Computed values

When the aqueous cleavage of the Ge-O bond of Ge(GeH3)3-OGeH3 (a cluster model of germanium's native oxide) by HF (3 further explicit waters, etchant at 1 mol/L, associative path) is calculated with ωB97M-V/SMD//B3LYP-D4 (remark: this method missed its lab check), the reactant-complex free energy at 25 °C, referenced to the free reactants is 13.9 kJ/mol, the G_rel of the intermediate (adduct, 25 °C, separated reactants as reference) is 11.0 kJ/mol and the ΔG_PC relative to isolated reactants (T = 25 °C) is 9.0 kJ/mol. When HCl attack on an AlCl2(H2O)-NH2 cluster representing AlN with Al–N bond rupture in aqueous medium (explicit solvation by 3 extra waters, 1 molar etchant in preassociated form, bond from metal to entering group formed first) is calculated with ωB97M-V/SMD//B3LYP-D4 (remark: this method missed its lab check; includes the metal's uptake of water; the metal may hold too few waters), the reactant-complex free energy at 25 °C, referenced to the free reactants is -48.8 kJ/mol, the G_rel of the 1st TS (forming Al–Cl bond, 25 °C, zero at separated reactants) is -5.0 kJ/mol, the Gibbs free energy of the intermediate (bond intact, new non-water ligand on the metal) relative to the separated reactants at 25 °C is -25.6 kJ/mol, the free energy of the second transition state (Al–N bond breaking and hydrogen transfer) with respect to the isolated reactants at 25 °C is 35.0 kJ/mol and the ΔG_PC relative to isolated reactants (T = 25 °C) is -23.9 kJ/mol. We ran ωB97M-V/SMD//B3LYP-D4 on the aqueous cleavage of the Ti-O bond of Ti(OH)3-OTi(OH)3 (a cluster model of TiO2) by OH⁻ (1 further explicit water, etchant at 1 mol/L, hydrolysis) (remark: this method missed its lab check; includes the metal's uptake of water; the metal may hold too few waters; with so few waters the separated reactants lie too high, so the etchant seems too reactive; forms with a further bridge, which can be much lower, were left out) and found that its reactant-complex free energy at 25 °C, referenced to the free reactants is -64.2 kJ/mol, its ΔG_TS relative to the free reactants for Ti–O bond scission at 25 °C is -35.2 kJ/mol and its ΔG_PC relative to isolated reactants (T = 25 °C) is -42.0 kJ/mol. When the aqueous cleavage of the Al-O bond of Al(OH)2(H2O)-OAl(OH)2(H2O) (a cluster model of Al2O3) by H2SO4 (3 further explicit waters, etchant at 1 mol/L, its parts already together, a path on which the metal first binds the new group) is calculated with PBE0-D3(BJ)/SMD//B3LYP-D4 (remark: this method missed its lab check; includes the metal's uptake of water; the metal may hold too few waters; forms with a further bridge, which can be much lower, were left out), the reactant-complex free energy at 25 °C, referenced to the free reactants is -80.2 kJ/mol, the ΔG at 25 °C from the separated reactants to the first transition state (Al–O bond formation with hydrogen transfer) is -48.7 kJ/mol and the ΔG_PC relative to isolated reactants (T = 25 °C) is -82.3 kJ/mol. We ran DLPNO-CCSD(T)/CBS//B3LYP-D4 plus ωB97M-V/SMD solvation on Si–Si bond cleavage by water in the Si cluster model Si(OH)3-SiH2SiH3 in the aqueous phase (pure water, 3 explicit water molecules added, via the associative pathway) (remark: this method missed its lab check) and found that its reactant-complex free energy at 25 °C, referenced to the free reactants is 10.8 kJ/mol, its G_rel of the 1st intermediate (adduct, T = 25 °C, referenced to separated reactants) is 55.6 kJ/mol, its relative Gibbs free energy of transition state 2 at 25 °C (Si–Si bond cleavage and H transfer, separated reactants taken as zero) is 102.8 kJ/mol, its ΔG(IM2) relative to isolated reactants (bond cleaved, new group on central atom, T = 25 °C) is 69.3 kJ/mol, its free energy of the third transition state (2 hydrogen transfers) relative to the isolated reactants at 25 °C is 77.7 kJ/mol and its ΔG_PC relative to isolated reactants (T = 25 °C) is -86.9 kJ/mol. When the aqueous acid etch step on an oxidized Hf nitride surface (cluster Hf(OH)3-NH2, Hf-N bond hydrolyzed with H3O⁺) (3 additional explicit water molecules, 1 M etchant, hydrolysis) is calculated with ωB97M-V/C-PCM//B3LYP-D4 (remark: this method missed its lab check; includes the metal's uptake of water; the metal may hold too few waters), the reactant-complex free energy at 25 °C, referenced to the free reactants is -158.1 kJ/mol, the ΔG_TS relative to the free reactants for Hf–N bond scission at 25 °C is -108.8 kJ/mol and the ΔG_PC relative to isolated reactants (T = 25 °C) is -175.4 kJ/mol. We ran ωB97M-V/C-PCM//B3LYP-D4 on the aqueous cleavage of the Ge-N bond of Ge(OH)3-NHGeH3 (a cluster model of germanium oxynitride) by water (pure water, 3 explicit water molecules added, via the associative pathway) (remark: this method missed its lab check) and found that its reactant-complex free energy at 25 °C, referenced to the free reactants is 16.5 kJ/mol, its ΔG‡(TS1) relative to separated reactants (Ge–O formation + 2 H transfers, 25 °C) is 57.0 kJ/mol, its G_rel of the intermediate (adduct, 25 °C, separated reactants as reference) is 6.5 kJ/mol, its ΔG of TS2 vs. separated reactants (Ge–N cleavage, 25 °C) is 17.1 kJ/mol and its ΔG_PC relative to isolated reactants (T = 25 °C) is 18.9 kJ/mol. When the aqueous-phase reaction Si(OSiH3)3-OH + H2O (+ CH3COOH) breaking the Si-O bond (cluster model of SiO2) (3 additional explicit water molecules, 1 M etchant, associative mechanism) is calculated with PBE0-D3(BJ)/SMD//B3LYP-D4 (remark: this method missed its lab check), the reactant-complex free energy at 25 °C, referenced to the free reactants is 8.7 kJ/mol, the G_rel of the 1st TS (forming Si–O bond, 25 °C, zero at separated reactants) is 59.1 kJ/mol, the G_rel of the intermediate (adduct, 25 °C, separated reactants as reference) is 54.4 kJ/mol, the free energy of the second transition state (Si–O bond breaking and 2 hydrogen transfers) with respect to the isolated reactants at 25 °C is 66.0 kJ/mol and the ΔG_PC relative to isolated reactants (T = 25 °C) is 15.2 kJ/mol. We ran DLPNO-CCSD(T)/CBS//B3LYP-D4 plus ωB97M-V/SMD solvation on the aqueous cleavage of the Al-O bond of [AlF2(H2O)3-OH2]⁺ by water (neat H₂O, water-exchange pathway, 3 added explicit H₂O) (remark: this method missed its lab check) and found that its reactant-complex free energy at 25 °C, referenced to the free reactants is -6.1 kJ/mol. When Si–O bond cleavage in SiF3-OZr(OH)3 (zirconium silicate cluster model) by H3PO4 in aqueous solution (3 additional explicit water molecules, 1 M etchant, associative mechanism) is calculated with LC-ωPBE-D3(BJ)/SMD//B3LYP-D4 (remark: this method missed its lab check; includes the metal's uptake of water; the metal may hold too few waters; forms with a further bridge, which can be much lower, were left out), the reactant-complex free energy at 25 °C, referenced to the free reactants is -51.6 kJ/mol, the G_rel of the 1st TS (forming Si–O bond, 25 °C, zero at separated reactants) is -16.4 kJ/mol, the G_rel of the 1st intermediate (adduct, T = 25 °C, referenced to separated reactants) is -59.1 kJ/mol, the ΔG(separated reactants → TS2) at 25 °C with 2 H transfers in TS2 is -22.0 kJ/mol, the ΔG of the second intermediate vs. separated reactants (adduct, 25 °C) is -36.0 kJ/mol and the ΔG_PC relative to isolated reactants (T = 25 °C) is -0.1 kJ/mol. When the aqueous cleavage of the Si-C bond of Si(OH)2-CH2 in the ring Si(OH)2CH2(SiH2CH2) (a cluster model of SiC or SiCO) by water (adduct-free direct route in pure H₂O, 3 explicit waters in addition to the reactants) is calculated with ωB97M-V/SMD//B3LYP-D4 (remark: this method missed its lab check), the reactant-complex free energy at 25 °C, referenced to the free reactants is 14.6 kJ/mol, the transition-state Gibbs free energy relative to separated reactants, Si-O formation, Si-C cleavage and 4 H transfers at 25 °C is 123.2 kJ/mol and the ΔG_PC relative to isolated reactants (T = 25 °C) is -147.1 kJ/mol. We ran r²SCAN-D4/SMD//B3LYP-D4 on the aqueous cleavage of the Si-O bond of Si(OH)2-O in the ring Si(OH)2O(SiH2O)4 (a cluster model of SiO2) by HF2⁻ with NH4⁺ (associative mechanism, 3 additional explicit waters, preformed etchant complex at 1 mol/L) (remark: this method missed its lab check) and found that its reactant-complex free energy at 25 °C, referenced to the free reactants is 2.5 kJ/mol, its G_rel of the 1st TS (forming Si–F bond, 25 °C, zero at separated reactants) is 37.9 kJ/mol, its G_rel of the 1st intermediate (adduct, T = 25 °C, referenced to separated reactants) is 19.5 kJ/mol, its ΔG of the second intermediate vs. separated reactants (adduct, 25 °C) is 25.2 kJ/mol, its relative Gibbs energy of TS3 (Si-O scission, 25 °C, separated reactants = 0) is 36.5 kJ/mol and its ΔG_PC relative to isolated reactants (T = 25 °C) is 3.4 kJ/mol. When the aqueous cleavage of the Si-Si bond of Si(OH)3-Si(SiH3)3 (a cluster model of silicon) by F⁻ (3 further explicit waters, etchant at 1 mol/L, associative path) is calculated with ωB97M-V/C-PCM//B3LYP-D4 (remark: this method missed its lab check), the reactant-complex free energy at 25 °C, referenced to the free reactants is 5.7 kJ/mol, the G_rel of the 1st TS (forming Si–F bond, 25 °C, zero at separated reactants) is 39.4 kJ/mol, the G_rel of the 1st intermediate (adduct, T = 25 °C, referenced to separated reactants) is 18.0 kJ/mol, the ΔG(IM2) relative to isolated reactants (bond cleaved, new group on central atom, T = 25 °C) is -23.3 kJ/mol, the Gibbs energy ΔG of transition state 3 (hydrogen transfer step) with respect to infinitely separated reactants at 25 °C is 0.8 kJ/mol and the ΔG_PC relative to isolated reactants (T = 25 °C) is -67.1 kJ/mol. We ran ωB97M-V/SMD//B3LYP-D4 on neutral Ti–O bond hydrolysis in Ti(OH)3–OTi(OH)3 (TiO2 cluster model) in water (without additional explicit water molecules, etchant 1 mol L⁻¹, hydrolysis route) (remark: this method missed its lab check; includes the metal's uptake of water; the metal may hold too few waters; forms with a further bridge, which can be much lower, were left out) and found that its reactant-complex free energy at 25 °C, referenced to the free reactants is 4.6 kJ/mol, its ΔG_TS relative to the free reactants for Ti–O bond scission at 25 °C is 45.8 kJ/mol and its ΔG_PC relative to isolated reactants (T = 25 °C) is 34.1 kJ/mol. When neutral Hf–O bond hydrolysis in Hf(OH)3–OHf(OH)3 (HfO2 cluster model) in water (cluster-continuum, 1 added explicit waters, pure H2O, hydrolysis path) is calculated with ωB97M-V/C-PCM//B3LYP-D4 (remark: this method missed its lab check; includes the metal's uptake of water; the metal may hold too few waters; forms with a further bridge, which can be much lower, were left out), the reactant-complex free energy at 25 °C, referenced to the free reactants is -67.4 kJ/mol, the ΔG_TS relative to the free reactants for Hf–O bond scission at 25 °C is -5.2 kJ/mol and the ΔG_PC relative to isolated reactants (T = 25 °C) is -0.3 kJ/mol. When oxidation of the Ge-Ge bond of cluster-model germanium, GeH(GeH3)2-GeH3, by peracetic acid (PAA) with added HF in water (microsolvated by 3 additional waters, 1 M etchant with its components preassociated, oxidation in a single step) is calculated with LC-ωPBE-D3(BJ)/SMD//B3LYP-D4 (remark: this method missed its lab check), the reactant-complex free energy at 25 °C, referenced to the free reactants is 9.9 kJ/mol, the relative Gibbs energy of the TS referenced to separated reactants (2 Ge-O bonds formed, Ge-Ge bond broken, O-O bond broken, H transferred, 25 °C) is 169.0 kJ/mol and the ΔG_PC relative to isolated reactants (T = 25 °C) is -334.5 kJ/mol. We ran ωB97M-V/C-PCM//B3LYP-D4 on the aqueous cleavage of the Si-O bond of Si(OH)2F-OSi(OH)3 (a cluster model of SiO2) by HF2⁻ (2 further explicit waters, etchant at 1 mol/L, associative path) (remark: this method missed its lab check) and found that its reactant-complex free energy at 25 °C, referenced to the free reactants is -13.9 kJ/mol, its G_rel of the 1st TS (forming Si–F bond, 25 °C, zero at separated reactants) is 18.0 kJ/mol, its G_rel of the intermediate (adduct, 25 °C, separated reactants as reference) is 1.5 kJ/mol, its free energy of the second transition state (Si–O bond breaking and hydrogen transfer) with respect to the isolated reactants at 25 °C is 26.5 kJ/mol and its ΔG_PC relative to isolated reactants (T = 25 °C) is -18.6 kJ/mol. We ran ωB97M-V/C-PCM//B3LYP-D4 on neutral Si–Ge bond hydrolysis in SiH2(GeH3)–GeH3 (SiGe cluster model) in water (1 further explicit water, in pure water, direct path with no adduct) (remark: this method missed its lab check) and found that its reactant-complex free energy at 25 °C, referenced to the free reactants is 32.4 kJ/mol, its free-energy barrier from the separated reactants for Si–O bond formation and Si–Ge bond cleavage with hydrogen transfer at 25 °C is 143.4 kJ/mol and its ΔG_PC relative to isolated reactants (T = 25 °C) is -31.1 kJ/mol. We ran r²SCAN-D4/SMD//B3LYP-D4 on hydrated F⁻ cleaving the SiH2-SiH2 Si-Si bond of ring SiH2(SiH2)5, a cluster model of amorphous silicon (3 additional explicit water molecules, 1 M etchant, associative mechanism) (remark: this method missed its lab check) and found that its reactant-complex free energy at 25 °C, referenced to the free reactants is 29.5 kJ/mol, its G_rel of the 1st TS (forming Si–F bond, 25 °C, zero at separated reactants) is 54.5 kJ/mol, its G_rel of the 1st intermediate (adduct, T = 25 °C, referenced to separated reactants) is 50.7 kJ/mol, its ΔG(IM2) relative to isolated reactants (bond cleaved, new group on central atom, T = 25 °C) is 90.9 kJ/mol, its INT3 free energy at 25 °C referenced to infinitely separated reactants (after bond scission, with a new group on the reaction center) is 88.5 kJ/mol and its ΔG‡ of TS4 (H transfer) measured from the separated reactants at 25 °C is 88.0 kJ/mol. When the aqueous cleavage of the Si-O bond of Si(OSiH3)F2-OSiH3 (a cluster model of SiO2) by acid hydrolysis with H3O⁺ (2 further explicit waters, etchant at 1 mol/L, associative path) is calculated with r²SCAN-D4/SMD//B3LYP-D4 (remark: this method missed its lab check; probably too high, as the hydronium must stay beside the bond), the reactant-complex free energy at 25 °C, referenced to the free reactants is 33.4 kJ/mol, the G_rel of the 1st TS (forming Si–O bond, 25 °C, zero at separated reactants) is 78.4 kJ/mol, the G_rel of the 1st intermediate (adduct, T = 25 °C, referenced to separated reactants) is 72.6 kJ/mol, the Gibbs free energy of the second transition state (H transfer) relative to the separated reactants at 25 °C is 72.2 kJ/mol, the ΔG of the second intermediate vs. separated reactants (adduct, 25 °C) is 75.8 kJ/mol and the Int3 adduct free energy vs. free reactants (25 °C) is 79.5 kJ/mol. When the aqueous cleavage of the Si-O bond of Si(OH)3-OB(OH)2 (a cluster model of borosilicate glass) by F⁻ with NH4⁺ (associative mechanism, 3 additional explicit waters, preformed etchant complex at 1 mol/L) is calculated with ωB97M-V/SMD//B3LYP-D4 (remark: this method missed its lab check), the reactant-complex free energy at 25 °C, referenced to the free reactants is 5.6 kJ/mol, the G_rel of the 1st TS (forming Si–F bond, 25 °C, zero at separated reactants) is 39.4 kJ/mol, the G_rel of the intermediate (adduct, 25 °C, separated reactants as reference) is 8.9 kJ/mol, the ΔG of TS2 vs. separated reactants (Si–O cleavage, 25 °C) is 48.5 kJ/mol and the ΔG_PC relative to isolated reactants (T = 25 °C) is 23.2 kJ/mol. We ran LC-ωPBE-D3(BJ)/SMD//B3LYP-D4 on H3PO4 attack on a Ga(OH)2(H2O)-AsH2 cluster representing GaAs with Ga–As bond rupture in aqueous medium (6 additional explicit H₂O, etchant at 1 mol L⁻¹, path starting with binding of the new group at the metal center) (remark: this method missed its lab check; includes the metal's uptake of water; the metal may hold too few waters) and found that its reactant-complex free energy at 25 °C, referenced to the free reactants is -20.3 kJ/mol, its G_rel of the 1st TS (forming Ga–O bond, 25 °C, zero at separated reactants) is 4.9 kJ/mol, its ΔG of the first intermediate (bond unbroken, new non-aqua ligand on the metal) vs. separated reactants at 25 °C is -37.5 kJ/mol, its Gibbs free energy of the second transition state (H transfer) relative to the separated reactants at 25 °C is 30.7 kJ/mol, its G(INT2) − G(separated reactants) at 25 °C (bond intact, new non-aqua ligand on the metal) is -9.9 kJ/mol and its ΔG_PC relative to isolated reactants (T = 25 °C) is -24.7 kJ/mol. We ran r²SCAN-D4/SMD//B3LYP-D4 on the aqueous cleavage of the Si-O bond of Si(OH)3-OCH3 (a cluster model of deposited SiO2) by H3PO4 (3 further explicit waters, etchant at 1 mol/L, associative path) (remark: this method missed its lab check) and found that its reactant-complex free energy at 25 °C, referenced to the free reactants is -0.4 kJ/mol, its G_rel of the 1st intermediate (adduct, T = 25 °C, referenced to separated reactants) is 40.4 kJ/mol, its Gibbs free energy of the second transition state (H transfer) relative to the separated reactants at 25 °C is 54.6 kJ/mol, its ΔG of the second intermediate vs. separated reactants (adduct, 25 °C) is 39.6 kJ/mol and its ΔG_PC relative to isolated reactants (T = 25 °C) is 1.2 kJ/mol. We ran ωB97M-V/SMD//B3LYP-D4 on the cleavage by HF jointly with H3O⁺ in water of the Si-O bond linking Si(OH)3 and OSi(CH3)3 in a cluster model of a silylated oxide or low-k film (associative mechanism, 3 additional explicit waters, preformed etchant complex at 1 mol/L) (remark: this method missed its lab check) and found that its reactant-complex free energy at 25 °C, referenced to the free reactants is 19.4 kJ/mol, its ΔG‡(TS1) relative to separated reactants (Si–F formation + 3 H transfers, 25 °C) is 65.0 kJ/mol, its G_rel of the 1st intermediate (adduct, T = 25 °C, referenced to separated reactants) is 24.0 kJ/mol, its Gibbs free energy of the second transition state (H transfer) relative to the separated reactants at 25 °C is 40.0 kJ/mol, its ΔG of the second intermediate vs. separated reactants (adduct, 25 °C) is 30.1 kJ/mol and its Gibbs energy ΔG of transition state 3 (hydrogen transfer step) with respect to infinitely separated reactants at 25 °C is 34.1 kJ/mol. We ran ωB97M-V/C-PCM//B3LYP-D4 on the reaction in which aqueous H2O2 oxidizes the silicon–silicon bond of the Si(OH)3-Si(GeH3)3 cluster model for SiGe (explicit solvation by 3 extra waters, 1 molar etchant, oxidation in more than one elementary step) (remark: this method missed its lab check) and found that its reactant-complex free energy at 25 °C, referenced to the free reactants is 23.1 kJ/mol, its G_rel of the intermediate (adduct, 25 °C, separated reactants as reference) is 73.3 kJ/mol, its relative Gibbs energy of TS2 at 25 °C (forming Si–O, breaking Si–Si and O–O, 2 H transfers, separated reactants = 0) is 106.7 kJ/mol and its ΔG_PC relative to isolated reactants (T = 25 °C) is -498.2 kJ/mol. We ran PBE0-D3(BJ)/SMD//B3LYP-D4 on the aqueous cleavage of the Si-O bond of Si(CH=CH2)(CH3)2-OSiH3 (a cluster model of a silylated oxide or low-k film) by OH⁻ (3 additional explicit water molecules, 1 M etchant, associative mechanism) (remark: this method missed its lab check) and found that its reactant-complex free energy at 25 °C, referenced to the free reactants is 35.2 kJ/mol, its G_rel of the 1st TS (forming Si–O bond, 25 °C, zero at separated reactants) is 69.4 kJ/mol, its G_rel of the intermediate (adduct, 25 °C, separated reactants as reference) is 64.8 kJ/mol, its ΔG of TS2 vs. separated reactants (Si–O cleavage, 25 °C) is 69.2 kJ/mol and its ΔG_PC relative to isolated reactants (T = 25 °C) is -1.6 kJ/mol. When Si-N cleavage by F⁻(aq) + NH4⁺(aq) in Si(NH2)F2-NHSiH3 (SiN cluster model) (associative mechanism, 3 additional explicit waters, preformed etchant complex at 1 mol/L) is calculated with ωB97M-V/C-PCM//B3LYP-D4 (remark: this method missed its lab check), the reactant-complex free energy at 25 °C, referenced to the free reactants is 30.9 kJ/mol, the G_rel of the 1st intermediate (adduct, T = 25 °C, referenced to separated reactants) is -7.8 kJ/mol, the Gibbs free energy of the second transition state (H transfer) relative to the separated reactants at 25 °C is 7.6 kJ/mol, the ΔG of the second intermediate vs. separated reactants (adduct, 25 °C) is -11.6 kJ/mol, the ΔG(TS3) vs. separated reactants (Si–O formation, H transfer, 25 °C) is 9.8 kJ/mol and the Int3 adduct free energy vs. free reactants (25 °C) is -28.4 kJ/mol. We ran r²SCAN-D4/SMD//B3LYP-D4 on aqueous-phase Si–O bond scission in the SiO2 cluster model Si(OSiH3)(OH)F-OSiH3 by HF in the presence of HCl (associative mechanism, 3 additional explicit waters, preformed etchant complex at 1 mol/L) (remark: this method missed its lab check) and found that its reactant-complex free energy at 25 °C, referenced to the free reactants is 16.6 kJ/mol, its ΔG at 25 °C from the separated reactants to the first transition state (Si–F bond formation with hydrogen transfer) is 48.4 kJ/mol, its G_rel of the 1st intermediate (adduct, T = 25 °C, referenced to separated reactants) is 36.5 kJ/mol, its ΔG of the second intermediate vs. separated reactants (adduct, 25 °C) is 36.3 kJ/mol, its relative Gibbs energy of TS3 (Si-O scission, 25 °C, separated reactants = 0) is 39.5 kJ/mol and its ΔG_PC relative to isolated reactants (T = 25 °C) is 12.2 kJ/mol. When the aqueous cleavage of the Si-O bond of Si(GeH3)3-OH (a cluster model of SiGe) by water (helped by H3PO4) (3 further explicit waters, etchant at 1 mol/L, associative path) is calculated with r²SCAN-D4/SMD//B3LYP-D4 (remark: this method missed its lab check), the reactant-complex free energy at 25 °C, referenced to the free reactants is 8.7 kJ/mol, the ΔG‡(TS1) relative to separated reactants (Si–O formation + 2 H transfers, 25 °C) is 79.4 kJ/mol, the G_rel of the intermediate (adduct, 25 °C, separated reactants as reference) is 79.6 kJ/mol, the free energy of the second transition state (Si–O bond breaking and 2 hydrogen transfers) with respect to the isolated reactants at 25 °C is 78.5 kJ/mol and the ΔG_PC relative to isolated reactants (T = 25 °C) is 15.2 kJ/mol. We ran LC-ωPBE-D3(BJ)/SMD//B3LYP-D4 on neutral Sc–N bond hydrolysis in Sc(OH)F(H2O)–NHSc(OH)2(H2O) (ScN cluster model) in water (hydrolysis pathway, in pure water, 3 extra water molecules treated explicitly) (remark: this method missed its lab check; includes the metal's uptake of water; the metal may hold too few waters; forms with a further bridge, which can be much lower, were left out) and found that its reactant-complex free energy at 25 °C, referenced to the free reactants is -67.8 kJ/mol, its free-energy level of the transition state relative to the separated reactants, Sc-N bond scission with H transfer, 25 °C is -11.4 kJ/mol and its ΔG_PC relative to isolated reactants (T = 25 °C) is -130.5 kJ/mol. We ran ωB97M-V/C-PCM//B3LYP-D4 on the aqueous oxidation of the Si-H bond of Si-H at a corner of a ten-atom cage cut from silicon and capped with H, as on a (111) face (a cluster model of silicon) by peracetic acid with HF (3 further explicit waters, etchant at 1 mol/L, its parts already together, one-step oxidation) (remark: this method missed its lab check) and found that its reactant-complex free energy at 25 °C, referenced to the free reactants is 35.2 kJ/mol, its Gibbs free energy of activation relative to the separated reactants at 25 °C (Si–O and H–O forming, Si–H and O–O breaking, 2 H transferred) is 142.6 kJ/mol and its ΔG_PC relative to isolated reactants (T = 25 °C) is -375.1 kJ/mol. When the oxidation of the Si–C bond in Si(OSiH3)(OH)2-CH3 (a cluster model of a low-k organosilicate dielectric) by aqueous H2SO5 (3 extra waters included explicitly, relative to the preassociated etchant at 1 M, multistep oxidation path) is calculated with ωB97M-V/SMD//B3LYP-D4 (remark: this method missed its lab check), the reactant-complex free energy at 25 °C, referenced to the free reactants is 12.0 kJ/mol, the ΔG at 25 °C from the separated reactants to the first transition state (Si–O bond formation with hydrogen transfer) is 76.7 kJ/mol, the G_rel of the intermediate (adduct, 25 °C, separated reactants as reference) is 73.9 kJ/mol and the ΔG_PC relative to isolated reactants (T = 25 °C) is -330.0 kJ/mol.